Calculated properties

At the HISS level, Cd2Sn2S3Se in Cm shows a calculated direct gap E_g,dir of 2.371 eV and a harmonic mean of the directional hole effective masses of 0.867 mₑ.

At the r2SCAN+rVV10 level, In4Al2PAs5 in P3m1 shows an E_form of -0.42 eV atom⁻¹.

According to r2SCAN, Pb2CdS2Se in P-3m1 has an E_form of -0.66 eV atom⁻¹.

According to r2SCAN, TiMoCo6 in P4/mmm has a DOS near E_F (about ±0.2 eV) of 0.682 states/eV per atom.

According to HISS, NiPt2B3 (nickel platinum boride) in C2/m has a cell volume per atom of 10.4 A^3/atom.

At the PBEsol level, ScGaAlN3 (scandium gallium aluminum nitride) in P3m1 shows a harmonic mean of the directional hole effective masses of 0.681 mₑ, a G_H of 144.2 GPa, a Hill-averaged Young's modulus of 358.4 GPa, an elastic stiffness coefficient c11 of 471.0 GPa and an elastic stiffness coefficient c12 of 131.2 GPa.

At the PET-OMat-S+D3(BJ) (machine-learned potential) level, ScSb3SeTe5 in Pm shows a cell volume per atom of 30.3 A^3/atom.

According to PBEsol, TaNbMo intermetallic in Imma has a lowest Γ-point phonon frequency excluding acoustic modes (imaginary reported as negative) of 125.8 1/cm, an e-ph coupling constant of 0.315 and a mean free path of electrons at 300 K of 8.780 nm.

According to revTPSS, Hf2ZrAl6 intermetallic in P6/mmm has a cell volume per atom of 17.4 A^3/atom.

According to r2SCAN, delafossite AgAlO2 in R-3m (+1% biaxial strain in the (0001) plane, other dimensions held) has an E_strain of 2.505 meV atom⁻¹ and an average in-plane stress (tensile positive) of 3.919 GPa.

At the PBEsol level, Hf4Cr intermetallic in I4/m (in the unit cell of Hf4W) shows a DOS near E_F (about ±0.2 eV) of 1.286 states/eV per atom.

At the r2SCAN level, Zr3TiBi2As2 (zirconium titanium bismuth arsenide) in P3m1 (remark: without LO-TO splitting) shows a maximum zone-center phonon frequency (no LO-TO splitting) of 268 1/cm.

According to optPBE-vdW, Zr3InB (zirconium indium boride) in Pm-3m has an E_form of -0.42 eV atom⁻¹.

At the PET-OMat-S (machine-learned potential) level, SrPdAl3 intermetallic in I4mm shows a cell volume per atom of 21.2 A^3/atom.

According to MACE-MPA-0 (machine-learned potential), ordered Sr0.2Ca0.8O in C2/m (under biaxial strain of +1.6% in the (001) plane) has a cell volume per atom of 15.2 A^3/atom.

At the HISS level, Cu2AlBS4 in I-4 (under biaxial strain of -0.8% in the (001) plane) shows a calculated energy gap of 3.54 eV.

At the PET-MAD-S 1.6 (machine-learned potential) level, MgSc3Pd2 intermetallic in P4/mmm shows an E_form of -0.63 eV atom⁻¹.

According to PBEsol, YNiAg intermetallic in Cmcm has an E_form of -0.32 eV atom⁻¹.

At the LDA (VWN) level, GeSiO4 in Cmmm (+1.6% biaxial strain in the (010) plane) shows a calculated energy gap of 2.75 eV.

At the optB88-vdW level, Rb2YSbTe4 in P2/m shows a calculated direct gap E_g,dir of 1.287 eV.

At the r2SCAN level, MoCrB2 (molybdenum chromium boride) in Amm2 shows a lowest Γ-point phonon frequency excluding acoustic modes (imaginary reported as negative) of 237.0 1/cm.

At the PBEsol level, YScGa2N4 (yttrium scandium gallium nitride) in P4/mmm (remark: without LO-TO splitting) shows a maximum zone-center phonon frequency (no LO-TO splitting) of 612 1/cm.

According to HSE06, Cd2HgZnSe4 (cadmium mercury zinc selenide) in Cm (+1.6% biaxial strain in (001), no Poisson relaxation) has an average nearest-neighbor distance of 2.595 Å, a smallest first-neighbour distance of mercury of 2.672 Å and a d_max from Hg to its first coordination shell of 2.702 Å.

According to PBEsol, VMoSi4C6 in P3m1 has an elastic stiffness coefficient c33 of 453.1 GPa, an elastic stiffness coefficient c44 of 84.25 GPa, a Poisson's ratio (Voigt–Reuss–Hill average) of 0.267, a longitudinal sound speed in the polycrystalline material of 9.518 km s⁻¹, an aggregate shear-wave velocity V_S of 5.366 km s⁻¹ and a Debye temperature Θ_D from the average sound velocity of 802.2 K.